DFT results

Q: What does DFT (r2SCAN) give for a substitutional hafnium impurity at the yttrium site (Hf_Y) (next to 12 Si) in Y₂RhSi₃ (No. 194) (1 in 8)?
A: The density of states within about 0.4 eV of the Fermi level is 0.278 states/eV per atom.

Task: estimate the SCAN+rVV10 result for Mo4ReS9Te (Cm).
Answer: density of states within about 0.4 eV of the Fermi level 0.393 states/eV per atom, spin polarisation near the Fermi level 4.58 % and largest spin moment on one atom 0.417 μB

Q: What does rev-vdW-DF2 give for neutral interstitial oxygen (Oᵢ) in HfTi₂SnS₈ (No. 10) (24-atom cell)?
A: The density of states within about 0.4 eV of the Fermi level is 0.237 states/eV per atom.

Task: estimate the DFT (r2SCAN) result for ZrMoSi (Pnma).
Answer: density of states within about 0.4 eV of the Fermi level 0.435 states/eV per atom

Task: estimate the DFT-PBEsol result for La6Cu3Zn10In2Ga9 (P2) (far pair) (remark: doubtful: the average over energy may be far from the value at the Fermi level itself, and can even change the other way).
Answer: density of states within about 0.4 eV of the Fermi level 0.400 states/eV per atom

Task: estimate the DFT (LDA) result for a neutral tin vacancy (V_Sn) (4-fold site) in Sr₂Ir₄ZnSn₃ (No. 115) (30-atom cell).
Answer: density of states within about 0.4 eV of the Fermi level 0.523 states/eV per atom

Task: estimate the HISS result for a substitutional nickel impurity at the platinum site (Ni_Pt) in L12 Fe₃Pt (No. 221) (1 in 8) (remark: doubtful: the cells may be in different spin or electronic states, so their differences needn't come from the stated change).
Answer: density of states within about 0.4 eV of the Fermi level 0.184 states/eV per atom, spin polarisation near the Fermi level -14.78 %, net spin moment of the cell 77 μB and largest spin moment on one atom 3.259 μB

Q: What does r2SCAN+rVV10 give for C15 TaV₂ (No. 227)?
A: The density of states within about 0.4 eV of the Fermi level is 1.364 states/eV per atom.

Task: estimate the hybrid DFT (HSE06) result for a substitutional zinc impurity at the gallium site (Zn_Ga) in BaMg₂Ag₂Ga₂ (No. 166) (1 in 8).
Answer: density of states within about 0.4 eV of the Fermi level 0.435 states/eV per atom

Task: estimate the DFT-PBEsol result for a substitutional cadmium impurity at the silver site (Cd_Ag) (16-fold site) in Au₇Ag₆ (No. 166) (1 in 24).
Answer: density of states within about 0.4 eV of the Fermi level 0.262 states/eV per atom

Task: estimate the r2SCAN+rVV10 result for a substitutional carbon impurity at the selenium site (C_Se) in 1T-TiSe₂ (No. 164) (1 in 18).
Answer: density of states within about 0.4 eV of the Fermi level 0.248 states/eV per atom

Task: estimate the r2SCAN+SOC result for Pd5AuIn3 (P63/mcm).
Answer: density of states within about 0.4 eV of the Fermi level 0.340 states/eV per atom

Q: What does DFT (r2SCAN) give for N substituting for O (site 1 of 4) in MgW2O6 (Pmn21) (1 in 24)?
A: The density of states within about 0.4 eV of the Fermi level is 0.313 states/eV per atom.

Q: What does DFT-PBEsol give for LiIrPb2O6 (R3)?
A: The density of states within about 0.4 eV of the Fermi level is 0.382 states/eV per atom.

Task: estimate the DFT-PBEsol result for a substitutional oxygen impurity at the nitrogen site (O_N) (site 2 of 4) in Ti₄Hf₃C₃N₄ (No. 107) (12.5% O).
Answer: density of states within about 0.4 eV of the Fermi level 0.325 states/eV per atom

Task: estimate the N12 result for Ta3NbCo8 (P-4m2).
Answer: density of states within about 0.4 eV of the Fermi level 1.570 states/eV per atom, spin polarisation near the Fermi level -5.28 % and largest spin moment on one atom 0.177 μB